DFT results

CdZnSSe [#8] / rev-vdW-DF2 / energy of mixing from Cd2SSe and Zn2SSe in the Cm structure: 12.04 meV/atom
Cd₃ZnS₂Se₂ [#8] / M06-SX (remark: doubtful: it includes the strain energy of another functional's geometry) / energy of mixing from Cd2SSe and Zn2SSe in the Cm structure: 14.98 meV/atom